Calculated properties

Ca2Rh3AlSi4 (P-4m2, No. 115), Rh(Ca)×, 30-atom supercell, referenced to the pure elements by r2SCAN → formation energy 1.8 eV
YZn2Ga2 (P4/nmm), neutral Ga-on-Zn antisite (4-fold site), 30-atom cell, from the pure elements by r2SCAN → formation energy 0.0 eV
ZrVNi (Amm2, No. 38), Vac(Ni)× (next to 2 Ni, 4 V and 6 Zr), 36-atom supercell, referenced to the pure elements by HSE06 (remark: doubtful: it includes the strain energy of another functional's geometry) → formation energy 2.8 eV
MnFe6CoB4 (Cmm2, No. 35), V(Fe)× (next to 4 B, 10 Fe and 1 Mn), 36-atom supercell, referenced to the pure elements by PET-OMat-S (machine-learned potential) → formation energy 1.9 eV
Pt5AgZn6 (Cmmm, No. 65), V(Pt)× (site 2 of 3), 36-atom supercell, referenced to the pure elements by PBEsol → formation energy 1.6 eV
TiPt2Al (P4/mmm), neutral Al-on-Ti antisite, under -1% of biaxial strain in the (001) plane, 48-atom cell, from the pure elements by PBEsol → formation energy 0.5 eV
GeSi5 (P-6m2, No. 187), V(Si)× (site 2 of 5), supercell of 48 atoms, under germanium-rich conditions by r2SCAN+rVV10 → formation energy 2.8 eV
Zr2Sn (I4/mcm, No. 140), V(Zr)×, supercell of 24 atoms, under zirconium-rich conditions by HSE06 (remark: doubtful: it includes the strain energy of another functional's geometry) → formation energy 3.6 eV
ordered Ta0.5Nb0.5C (P-1, No. 2), V(C)× (site 5 of 5), 32-atom supercell, referenced to the pure elements by r2SCAN → formation energy 0.5 eV
Ag12InSn3 (P4/mmm, No. 123), V(Ag)× (site 4 of 5), 32-atom supercell, referenced to the pure elements by r2SCAN → formation energy 0.5 eV
Pd2Si (dipalladium silicide) (P4/nmm, No. 129), V(Pd)× (9-fold site), supercell of 24 atoms, under silicon-rich conditions by PBEsol → formation energy 1.0 eV
Zr4RuPd (P4/mmm, No. 123), V(Zr)× (13-fold site), 24-atom supercell, referenced to the pure elements by MS2 (remark: doubtful: it includes the strain energy of another functional's geometry) → formation energy 4.1 eV